Simulation summary

| Crystal | Theory | Al-I distance in the transition state (breaking bond) [Å] | Magnitude of the transition state's imaginary frequency (rigid slab) [cm-1] | Net Bader charge on the adsorbate in the transition state [e] | Zero-point correction to the forward barrier [eV] |
|---|---|---|---|---|---|
| adsorbed Al(CH<sub>3</sub>)<sub>2</sub>I → adsorbed Al(CH<sub>3</sub>)<sub>2</sub> + adsorbed I on η2-CuAl(001) with Al/Cu termination, lattice axes labelled so that b < c < a | rev-vdW-DF2 | 4.07 | 36 | -0.37 | -0.01 |
| reaction Al(N(CH3)2)3I* → Al(N(CH3)2)3* + I* on Al/Cu-terminated θ-CuAl2(101) | rev-vdW-DF2 | 2.99 | 24 | -0.95 | -0.02 |